Calculated properties

MACE-MPA-0 (machine-learned potential) run on Bi5AsSb2Se4Te8 (#6) (remark: doubtful: it includes the strain energy of another functional's geometry) finished: energy of mixing from Bi3SbSe2Te4 and As3SbSe2Te4 in the R3m structure = 7.458 meV/atom